## O dangling bond (backed by one Al and one H) with added H near the interface of amorphous Al2O3 on monolayer WSe2, 0.8 angstroms inside the Al2O3 (amorphous) from interface 2
r²SCAN+rVV10 results
remark: one site in one model; a lower structure may be missing; not checked against measurements
binding energy (positive if bound) relative to interstitial H 4.8 Å into the amorphous Al2O3 (Fermi level at the VBM of monolayer WSe2): 1.11 eV
binding energy (positive if bound) relative to interstitial H 4.8 Å into the amorphous Al2O3 (Fermi level at mid-gap of monolayer WSe2): 1.11 eV
binding energy (positive if bound) relative to interstitial H 4.8 Å into the amorphous Al2O3 (Fermi level at the CBM of monolayer WSe2): 0.83 eV